Simulation summary

[DFT (r2SCAN)] CoPtFeMn (Imm2, no. 44), under uniaxial strain of -1.2% in the [100] direction: density of states within about 0.4 eV of the Fermi energy = 0.928 states/eV per atom, maximum atom-resolved spin moment = 3.385 Bohr magnetons
[PBEsol+SOC] FeCo9Pt2 (P3m1): density of states within about 0.4 eV of the Fermi energy = 1.006 states/eV per atom, maximum atom-resolved spin moment = 2.587 Bohr magnetons, largest orbital moment magnitude on any atom = 0.088 Bohr magnetons
[OFR2] tetragonal pentatungsten trisilicide, under 3 GPa: density of states within about 0.4 eV of the Fermi energy = 0.558 states/eV per atom
[DFT-PBEsol] YSc₃N₂ (P6₃/mmc, no. 194), biaxially strained by +2.4% in the (0001) plane, cell otherwise fixed: density of states within about 0.4 eV of the Fermi energy = 0.760 states/eV per atom, strain energy per atom = 15.93 meV/atom, average in-plane normal stress (+ tensile, − compressive) = 6.210 GPa
[r2SCAN+SOC] Sn₃In₃Au₄Sb₂ (R3m, no. 160), -0.5% (0001) biaxial strain: density of states within about 0.4 eV of the Fermi energy = 0.405 states/eV per atom
[DFT (r2SCAN)] In₄Cu₃Ni₅ (P3m1, no. 156), under 4 GPa: density of states within about 0.4 eV of the Fermi energy = 0.517 states/eV per atom
[DFT (r2SCAN)] Co₉WTa₂ (R3m, no. 160), biaxially strained by +1.5% in the (101̄0) plane, cell otherwise fixed: density of states within about 0.4 eV of the Fermi energy = 0.863 states/eV per atom, strain energy per atom = 10.15 meV/atom, average in-plane normal stress (+ tensile, − compressive) = 9.301 GPa
[DFT-PBEsol] W₃Ti₂Zr₂N₇ (R3m, no. 160), in the unit cell of Zr₂Ti₂Cr₃N₇: density of states within about 0.4 eV of the Fermi energy = 0.428 states/eV per atom
[GFN1-xTB (tight binding)] W₃TaSe₈ (Imm2, no. 44): density of states within about 0.4 eV of the Fermi energy = 0.349 states/eV per atom
[AM05] Si3C2Ge (C222), at 6 GPa: density of states within about 0.4 eV of the Fermi energy = 0.115 states/eV per atom
[hybrid DFT (HSE06)] Ir₄Co₄RhHf₃ (P2/m, no. 10), in the unit cell of Ti₃RhCo₄Ir₄ (remark: doubtful: the cells may be in different spin or electronic states, so their differences needn't come from the stated change): density of states within about 0.4 eV of the Fermi energy = 0.483 states/eV per atom
[DFT (r2SCAN)] Tl-2212 (Tl₂Cu₂CaBa₂O₈), uniaxial ε_[100] = +2.4%, ε_⊥ = 0: density of states within about 0.4 eV of the Fermi energy = 0.137 states/eV per atom, strain energy per atom = 3.617 meV/atom, uniaxial tensile stress (negative in compression) = 3.680 GPa